{"compound": "Nb2O2F3", "space_group": "C2/c", "system": "(001) surface, 10.7 Å film", "method": "r²SCAN", "E_vac − E_CBM [eV]": 3.71}
{"compound": "ErPd2In", "space_group": "Fm-3m", "system": "(110) surface, 9.4 Å film", "method": "PBEsol", "density of states within about 0.2 eV of the Fermi energy [states/eV per atom]": 2.226, "degree of spin polarisation around EF [%]": -74.81, "largest atomic spin magnetic moment [Bohr magnetons]": 2.583}
{"compound": "monoclinic Si₇C₃", "space_group": "Cm", "system": "Sb substitutional on Si (Sb_Si) (site 4 of 7), site fraction 1/21", "method": "HSE06", "density of states within about 0.4 eV of the Fermi energy [states/eV per atom]": 0.087}
{"compound": "rhombohedral MgCrO₃", "space_group": "R3̄", "system": "Bi substitutional on Cr (Bi_Cr), site fraction 1/8", "method": "HSE06", "remark": "doubtful: the cells may be in different spin or electronic states, so their differences needn't come from the stated change", "substitution energy E_sub [eV]": 0.04}